Calculated properties

Within r2SCAN ΔSCF on r2SCAN+rVV10 geometries, a Si atom (in C6H18ClSb2Si2; bonded to 3 C and Sb; one of 2 alike) of the adsorbed product of the step O-SbCl2* + Sb(SiMe3)3 → O-SbCl(Sb(SiMe3)2)* + SiMe3Cl (earlier: SbCl3 binds at O-H and loses Cl as HCl) on α-cristobalite SiO2(101) with 4.9 Q³ silanols/nm² (adsorbate coverage of 0.61 per nm²) (remark: its lab check passed, but had no case like this; the product may have lower forms) is found to have a Si 2p3/2 CLS in the initial-state approximation, relative to the substrate peak of -2.06 eV.
Within RPBE//rev-vdW-DF2, the reaction CH3C(CH3)NCHCH* → CH3CCH3* + CHCHN* on Al-terminated NiAl(100) is found to have a forward barrier E_a,fwd, referenced to the adsorbed reactant of 1.02 eV.